DFT results

- Nb_W point defect in suspended monolayer 2H-WSe2: HSE06 (remark: such sites, shapes and spins missed their lab check) total magnetic moment (spin only) in charge state -1 0.0 μB, shortest Nb–Se bond length, charge state -1 2.56 angstrom, net Bader charge of Nb in the -1 charge state 1.49 e
- interstitial F in non-crystalline InGaZnO4, site where it relaxes to a fluoride ion in the -1 charge state, F coordinated to Ga (1.90 Å) and Zn (2.07 Å), Fermi level at the CBM, relative to ½F2: r2SCAN (remark: a learned potential made the glass; not checked against measurements; one site in one model) formation energy at charge -1 -3.07 eV
- the reaction CNH* → NH* + C* on Mo/Si-terminated tetragonal MoSi2(110): rev-vdW-DF2 (remark: this method missed its lab check) transition-state energy relative to the adsorbed reactant 1.18 eV
- SiHCl3(ads) on CoSi2(110) with Co/Si termination: rev-vdW-DF2 (remark: this method missed its lab check on binding energies; some starts fell apart, so it may be short-lived) harmonic ΔG_ads at 200 °C, 10 Pa 0.77 eV, harmonic ΔG_ads at 300 °C, 10 Pa 1.01 eV, harmonic ΔG_ads at 400 °C, 10 Pa 1.25 eV
- H-Ge(100) surface (2×1, 1 H on each dimer atom), etch step (*Ge)GeH3 + H(g) → *Ge• + GeH4(g) (H• breaking the last Ge-Ge back bond; once the site has reacted with 2 H2), simulation cell of 1.28 nm²: r²SCAN+rVV10 (remark: its k-points omit Γ, so the gap may be too wide; may include the relief of strain in an etched pit) vacuum-referenced energy of the slab's highest occupied state after reaction and desorption of any volatile product -4.67 eV, lowest unoccupied orbital energy ε_LUMO of the slab relative to E_vac (post-step, any volatile product removed) -4.19 eV
- AlBrCl2(ads) → AlCl2(ads) + Br(ads) on Al3Sc(111) with mixed Al/Sc termination: RPBE//rev-vdW-DF2 transition-state energy relative to the adsorbed reactant 0.12 eV, transition-state energy relative to the gas-phase reactant -0.91 eV
- Si(110) with adsorbed H covering the rest of the surface, band of the Si-H stretch of SiH bonded to three Si (one mode per cell) at the reacting site after the step SiH3* → SiH* + H2(g) (at two bonded surface atoms (Ge-SiH3 and Ge-H)), in-plane cell area of 1.3 nm²: rev-vdW-DF2 (remark: the product may have lower forms) vibrational frequency in the harmonic approximation 2087 cm⁻¹
- H atom transfer from adsorbed CH2CCH2 to the Si-terminated NiSi2(111) surface, leaving CH2CCH*: harmonic transition-state theory on r²SCAN+rVV10//rev-vdW-DF2 (remark: the same calculation in rev-vdW-DF2 missed its lab check on barriers) log10 k_f(200 °C) in s⁻¹ -3.5, log10 k_f(300 °C) in s⁻¹ -0.6, log10 k_f(400 °C) in s⁻¹ 1.5, log10 of the reverse rate constant in s⁻¹ at 300 °C, per site at unit coverages 4.6, log10 of the fraction of gas-phase collisions with the surface that lead to reaction at 300 °C 0.0
- dissociative electron capture by gaseous SeHI to give SeH⁻ and atomic iodine: CCSD(T)//ωB97X-D3(BJ) (remark: not checked against measurements) thermochemical threshold at 0 K -0.47 eV
- CHCHO* fragmentation step giving HCO* + CH* on an Ru(10-15) slab: optB88-vdW//rev-vdW-DF2 (remark: the same calculation in rev-vdW-DF2 missed its lab check) transition-state energy relative to the adsorbed reactant 0.81 eV
- baddeleyite (ZrO2), Os_Zr center, total magnetization (μB): 2 for q = +2, 3 for q = +1: HISS (remark: a lower electronic state was found; the carrier changes its orbital on the way; the host also self-traps holes; such barriers missed their lab check, and real ones can be far lower) Marcus barrier for hole capture in charge state +1 0.00 eV
- methylated amorphous SiO2 (a model of SiOCH), with 2.8 Si-CH3 and 1.4 OH per nm², reaction O-H* + AlMe2(OiPr) → O-AlMe(OiPr)* + CH4 (AlMe2(OiPr) = isopropoxodimethylaluminium), 1.45 nm² cell, gas at 10 Pa: transition-state theory on r²SCAN+rVV10 (remark: this method missed its lab check on sticking probabilities; one patch of a glass that a learned potential made; the slab may have a lower form; with estimated vibrations) log10 of the prefactor of the reaction from the adsorbed state in s⁻¹ at 250 °C 13.1, log k (base 10, k in s⁻¹) for the surface reaction from the adsorbed state at 250 °C 6.3
- C in Fd-3m, Ce on C's site: DD-RSH-CAM (remark: not converged with the cell's size; not checked against measurements) emission FWHM at room temperature for electron capture in charge state +1 0.45 eV
- bare Mo(110), reaction Hf(NMe2)4 → Hf(NMe2)3* + NMe2* (Hf(NMe2)4 = tetrakis(dimethylamido)hafnium) at a full inhibitor layer of butylphosphonic acid (bound by BuPO3H2 → PC4H10O3* + ½ H2; 5.9 per nm²), less one molecule per cell,, 1.54 nm² cell, gas at 10 Pa: transition-state theory on rev-vdW-DF2//r²SCAN+rVV10 (remark: not checked against measurements; a structure isn't fully relaxed; a surface atom is drawn up, over an unknown barrier; from a constrained structure, not a true saddle; the final products' energy is unknown; the inhibitors move aside, over an unknown barrier; the reference layer relaxed to a lower form; with estimated vibrations) log10 of the net rate per site in s⁻¹ at 150 °C, ignoring competing reactions -115.5, log10 of the net rate per site in s⁻¹ at 250 °C, ignoring competing reactions -94.6, log10 of the net rate per site in s⁻¹ at 350 °C, ignoring competing reactions -80.4
- gaseous BMeCl2, name: dichloro(methyl)borane: CCSD(T)//ωB97X-D3(BJ) (remark: not checked against measurements; the ion is at best metastable) AEA 0.05 eV, first VDE of the corresponding monoanion 1.14 eV
- H interstitial near the amorphous HfO2/monolayer WSe2 interface, 0.3 Å into the monolayer WSe2 from interface 1, bonded to 1 O at charge +1, bonded to 1 Hf at charge -1: HSE06+D3(BJ) (remark: one site in one model; one charge is only metastable; its depth differs with its charge; this method missed its lab check; includes rebonding) ΔQ = (Σ m_i ΔR_i²)^½ between charge states +1 and 0 12.8 amu^½ Å
- gas-phase dissociation MoO2Cl(OtBu)⁺ → MoOCl(OtBu) + O⁺: ωB97M-V//ωB97X-D3(BJ) (remark: not checked against measurements) fragmentation energy at 0 K 9.81 eV
- interstitial O near the a-SiO2/a-InGaZnO4 interface, 2.9 Å into the amorphous InGaZnO4 from interface 2, bonded to 2 O + 1 Zn at charge +2, bonded to 1 In + 1 Si + 2 Zn at charge -2: HSE06 (remark: one site in one model; a metastable level; the glass itself may hold the carrier; its depth differs with its charge; this method missed its lab check; includes rebonding) ΔQ = (Σ m_i ΔR_i²)^½ between charge states 0 and -1 16.0 amu^½ Å
- O-deficient, La-doped monoclinic ZrO2 (P21/c), 18.8% of cation sites holding La and 4.69% of O sites empty for charge neutrality, cell and ions relaxed to zero stress, single Zr26La6O61 SQS cell: PBEsol (remark: not checked against measurements) ε_∞ (mean) 5.11
- bare Ru(0001) as against amorphous TiO2 with 4.1 × 10¹⁴ OH/cm², initial uptake of tricarbonyl(trimethylenemethane)ruthenium after the inhibitor butanal (100 Pa; a full layer wherever it stays), precursor gas at 10 Pa: transition-state theory on rev-vdW-DF2//r²SCAN+rVV10 (no better than guessing on published processes) (remark: this method missed its lab check on sticking probabilities; first steps on ideal surfaces, not a film's selectivity; one patch of a glass that a learned potential made; this approach missed its lab check on selectivity; uptake on Ru(0001) may be too high; uptake on TiO2 is rough) log10 of the Ru(0001)/TiO2 uptake rate ratio at 150 °C -2.8, log10 of the Ru(0001)/TiO2 uptake rate ratio at 250 °C -1.8
- Si–Cl bond cleavage in SiH3-Cl by HF in aqueous solution, plus 3 explicit H2O, etchant conc. 1 M, proceeding associatively: DLPNO-CCSD(T)/CBS//B3LYP-D4 plus ωB97M-V/SMD solvation (remark: this method missed its lab check) Gibbs energy change ΔG for forming the prereaction complex from the separated reactants at 25 °C 27.9 kJ/mol, free energy of TS1 with respect to the isolated reactants at 25 °C (Si–F formation with 2 H transfers) 35.3 kJ/mol, G(adduct intermediate) − G(separated reactants) at 25 °C 20.3 kJ/mol, G_rel of the product complex (25 °C, reference: infinitely separated reactants) -2.0 kJ/mol
- wurtzite Al0.67Sc0.33N with 4.17% Si on the cation sublattice and 4.17% C on the anion sublattice, σ = 0, monodomain, single SQS configuration, Al30Sc16Si2C2N46: LDA (remark: not checked against measurements) stiffness matrix element C11 312 GPa, stiffness matrix element C12 161 GPa, stiffness matrix element C13 138 GPa, stiffness matrix element C33 199 GPa, stiffness matrix element C44 103 GPa
- gas-phase dissociation SnCl4(NHMe2) → SnCl3(NHMe2) + Cl: B2GP-PLYP-D3(BJ)//ωB97X-D3(BJ) (remark: not checked against measurements) bond dissociation energy at 0 K 3.31 eV
- breaking of the N–O bond of surface-bound NO, giving N* and O*, on Ir(111) predosed to 9.7 O per nm², in-plane cell area 1.03 nm²: RPBE//rev-vdW-DF2 (remark: not checked against measurements; the layer rearranges into a higher form than its reference, and a lower one may exist; the search may have missed a lower arrangement of the layer) surface reaction energy ΔE, each adsorbate in its own cell 1.37 eV
- GaN (wurtzite), In content 33.3% of cation sites, (0001) monodomain film, in-plane biaxial strain -2%, a single quasi-random Ga32In16N48 configuration: PBEsol (remark: not checked against measurements) stiffness matrix element C11 312 GPa, stiffness matrix element C12 144 GPa, stiffness matrix element C13 102 GPa, stiffness matrix element C33 351 GPa, stiffness matrix element C44 69 GPa
- corundum (Al2O3), N_O center, defects of charge -1 at 1×10²⁰ cm⁻³, no scattering by free electrons or holes, mean over crystal directions: r²SCAN + T-matrix and Boltzmann transport (remark: this method missed its lab check on dopants that give free carriers; the defect's scattering is probably a little low) phonon heat conductivity at a temperature of 200 K 73.2 W/(m·K), phonon heat conductivity at a temperature of 400 K 26.3 W/(m·K), phonon heat conductivity at a temperature of 600 K 16.7 W/(m·K)
- monoclinic HfO2 in P21/c, Mo on Hf's site, charge -1, spin 3/2, about C1 symmetry, nucleus: O with 2 Hf at 2.00 to 2.11 Å and 1 Mo at 2.02 Å, 2.02 Å from the atom with the most spin: r²SCAN on HSE06 geometries (remark: in a test radical the isotropic part was over 25% off the all-electron value) isotropic ¹⁷O HFCC -1.95 MHz, A_dip(¹⁷O) (A∥ = A_iso + 2A_dip) 1.72 MHz
- V_In near the a-Al2O3/bixbyite-In2O3(001) interface, in bixbyite In2O3, 3.7 Å from interface 1: TASK (remark: one site in one model; the same calculation in HSE06 missed its lab check) thermodynamic charge transition level ε(+1/0) above the valence-band maximum of bixbyite In2O3 0.10 eV, thermodynamic charge transition level ε(0/-2) above the valence-band maximum of bixbyite In2O3 1.06 eV, thermodynamic charge transition level ε(0/-3) above the valence-band maximum of bixbyite In2O3 1.09 eV
- gas-phase ion-pair formation e⁻ + InCpMe → InCp⁺ + CH3⁻ + e⁻: r²SCAN-D4//ωB97X-D3(BJ) (remark: not checked against measurements) thermochemical threshold at 0 K 8.13 eV
- gaseous Se(SiMe3)⁺, triplet, cation of: (trimethylsilyl)selenium: ωB97X-D3(BJ) selenium–silicon distance 2.427 angstrom
- acac adsorbed on Cu(111), acac: acetylacetonate: rev-vdW-DF2 (remark: this method missed its lab check) ΔE_f (vs. CH4(g), H2O(g), H2(g)) 5.02 eV
- Pt single atom on defective free-standing 1H-MoSe2 monolayer with a seven-atom vacancy (1 Mo + its 6 Se neighbours): HSE06+rVV10 on r²SCAN+rVV10 geometries (remark: the same calculation in r2SCAN+rVV10 missed its lab check; the empty opening is metastable) E_sheet + E_free atom − E_sheet+atom at the most stable site 6.48 eV, energy at the most stable site relative to an adatom on the pristine sheet -3.64 eV